[DFT (PBEsol)] TiAl2 [P-3m1]: mean density of states in a window of roughly ±0.2 eV centred on EF = 0.942 states/eV per atom, ⟨vF⟩ = 3.760 10⁵ m/s
[DFT (r2SCAN)] TiTaCu2 [Pmmm], on the lattice of TiTaAl2: mean density of states in a window of roughly ±0.2 eV centred on EF = 1.076 states/eV per atom, ⟨vF⟩ = 3.763 10⁵ m/s, direction-averaged Drude plasma frequency = 5.645 eV, directionally averaged resistivity–mean free path product = 7.134 10⁻¹⁶ Ω m²
[DFT (PBEsol)] TaW7 [Im-3m]: mean density of states in a window of roughly ±0.2 eV centred on EF = 0.419 states/eV per atom, isotropic shear modulus μ (Hill approximation) = 153.0 GPa, E_Hill = 394.2 GPa, elastic tensor component C11 = 536.1 GPa, elastic tensor component C12 = 197.7 GPa, elastic tensor component C44 = 143.0 GPa
[DFT (PBE)] Ni3Hf2S2 [R-3m]: mean density of states in a window of roughly ±0.2 eV centred on EF = 0.699 states/eV per atom
[WC] EuGe2-type calcium disilicide: mean density of states in a window of roughly ±0.2 eV centred on EF = 0.197 states/eV per atom, ⟨vF⟩ = 6.452 10⁵ m/s
[PBE+D3(BJ)] LaIn3 [Pm-3m], +3% uniaxial strain along [110]: mean density of states in a window of roughly ±0.2 eV centred on EF = 0.526 states/eV per atom, energy difference ΔE with respect to the unstrained lattice = 6.046 meV atom⁻¹, stress along the uniaxial loading direction (positive for tension) = 2.212 GPa
[PBE+D3(BJ)] diamond cubic tin (remark: doubtful): mean density of states in a window of roughly ±0.2 eV centred on EF = 0.067 states/eV per atom